{"compound": "Y3MgAl2", "space_group": "P-3m1", "method": "r2SCAN", "γ (most stable face and termination) [J/m2]": 1.10, "WF of the most easily formed facet in its most stable termination [eV]": 3.93}
{"compound": "cubic K4SrU3O12", "space_group": "Im-3m", "method": "r2SCAN", "shear modulus μ [GPa]": 49, "modulus of elasticity in tension [GPa]": 126}
{"compound": "orthorhombic In3AsSe2(010) slab", "space_group": "Immm", "method": "RPBE", "RPBE Ead(OH) [eV]": 0.69}
{"compound": "orthorhombic Cs2TeOF4", "space_group": "Cmcm", "method": "r2SCAN+rVV10", "shear modulus μ [GPa]": 12, "modulus of elasticity in tension [GPa]": 32}
{"compound": "CeAl2Ge2", "space_group": "P-3m1", "method": "r2SCAN", "cell volume per atom [Å3/atom]": 22.0}
{"compound": "tetragonal MgBeTe2", "space_group": "I-42d", "system": "Ti_Mg center", "method": "the study of a defect in HSE06 (with r2SCAN+rVV10's lattice and size correction)", "HSE06 donor charge transition level below the conduction band minimum [eV]": 2.04, "HSE06 depth of the defect's deepest level from the nearer band edge [eV]": 0.81}
{"compound": "Ta2Si", "space_group": "I4/mcm", "system": "(332) surface", "method": "r2SCAN", "surface formation energy [J/m2]": 2.77}
{"compound": "rhombohedral Hf5Sn2C3", "space_group": "R-3m", "method": "r2SCAN", "theoretical VBM–CBM gap [eV]": 0.00}
{"compound": "W17MoSe36", "space_group": "P-6m2", "method": "HSE06+D3", "density [g/cm³]": 9.86, "energy relative to the most stable decomposition products [meV per atom]": 0}
{"compound": "LiMg14AlO16", "space_group": "Pmmm", "method": "r2SCAN", "magnetic moment per atom [μ_B/atom]": 0.00}
{"compound": "monoclinic Cu2CdGeTe2Se2", "space_group": "C2", "method": "a search for surface states (r2SCAN+rVV10)", "remark": "may differ on a face or cut of like energy; a narrow gap among heavy atoms, without spin-orbit coupling", "theoretical band gap narrowing due to unoccupied surface states [eV]": 0.00, "theoretical in-gap extent of occupied surface states above the bulk VBM [eV]": 0.00, "theoretical combined extension of occupied and unoccupied surface states into the gap [eV]": 0.00}
{"compound": "FeNi7", "space_group": "Fm-3m", "system": "interstitial Ga", "method": "r2SCAN", "total magnetic moment of the cell with one extra Ga atom relative to the pristine cell [μ_B]": -1.38}
{"compound": "DyAlO3", "space_group": "Pnma", "method": "r2SCAN", "cell volume per atom [Å3/atom]": 10.1}
{"compound": "ZnIn2SnO6", "space_group": "R3", "method": "r2SCAN", "electronic contribution to the dielectric constant from r2SCAN": 4.37}
{"compound": "wurtz-stannite Ag2CdSiS4", "method": "r2SCAN", "density [g/cm³]": 4.53, "energy relative to the most stable decomposition products [meV per atom]": -13, "cohesion energy [eV atom⁻¹]": 3.48}
{"compound": "DyRhZn", "space_group": "Pnma", "method": "r2SCAN", "cell volume per atom [Å3/atom]": 18.4}
{"compound": "hexagonal Y3Co8Sn4", "space_group": "P63mc", "method": "r2SCAN", "shear modulus μ [GPa]": 48, "modulus of elasticity in tension [GPa]": 127}
{"compound": "rhombohedral Ni2FeSbO6", "space_group": "R3", "method": "r2SCAN+U", "formation energy from the elements [eV atom⁻¹]": -1.51}
{"compound": "monoclinic MgAg3Al", "space_group": "P21/c", "method": "r2SCAN", "cell volume per atom [Å3/atom]": 17.0}
{"compound": "pyrite-type rhodium ditelluride(110) slab", "method": "r2SCAN+rVV10", "surface formation energy [J/m2]": 0.78}
{"compound": "Ba2Sc2O5", "space_group": "Pbam", "system": "(210) surface", "method": "r2SCAN", "surface formation energy [J/m2]": 0.95}
{"compound": "monoclinic Y5Ir2O12", "space_group": "C2/m", "method": "HSE06", "theoretical VBM–CBM gap [eV]": 0.73}
{"compound": "BaCaAlO3Cl", "space_group": "P4/nmm", "method": "HSE06", "theoretical direct band gap [eV]": 5.10}
{"compound": "LaLuO3", "space_group": "Pnma", "method": "r2SCAN", "crystal elongation from the Wulff construction": 1.04, "equilibrium crystal shape (ECS) flatness": 1.04, "average surface energy of the equilibrium crystal shape [J/m2]": 1.225, "E_f of a 5 nm nanoparticle [eV atom⁻¹]": -3.639, "sphericity of the equilibrium crystal shape": 0.93}